Within rev-vdW-DF2, an ordered monolayer of the sulfonic acid C6H6O3S (R-SO3H → RSO3* + H*, R = phenyl, H* on a surface anion) on bare tetragonal SrTiO3(001), TiO2-ended (3.3 molecules per nm², 1 per cell) (remark: this kind of calculation missed its lab check; such tilts were far too large) is found to have a chain tilt θ_t away from the perpendicular to the surface of 41 deg.
Within rev-vdW-DF2, an ordered monolayer of C6H6O (R-OH → RO* + ½ H2, R = phenyl) on pristine (110) facet of W (3.54 molecules per nm², 1 per cell) (remark: this kind of calculation missed its lab check; such tilts were far too large) is found to have a chain tilt θ_t away from the perpendicular to the surface of 74 deg.
An ordered monolayer of the phosphonic acid C12H24F3O3P (R-PO(OH)2 → RPO3H* + H*, R = 12,12,12-trifluorododecyl, H* on a surface anion) on bare rutile SnO2(110) (2.33 molecules per nm², 1 per cell) was studied in rev-vdW-DF2 (remark: this kind of calculation missed its lab check; sensitive to the slab's thickness; such tilts were far too large; protons moved, so the layer isn't quite the equation's product), where its chain tilt θ_t away from the perpendicular to the surface equals 64 deg.
Within rev-vdW-DF2, an ordered monolayer of the alcohol C8H18O (R-OH → RO* + ½ H2, R = octyl) on pristine (111) facet of Au (4.58 molecules per nm², 1 per cell) (remark: this kind of calculation missed its lab check; such tilts were far too large; without the herringbone reconstruction) is found to have a chain tilt θ_t away from the perpendicular to the surface of 39 deg.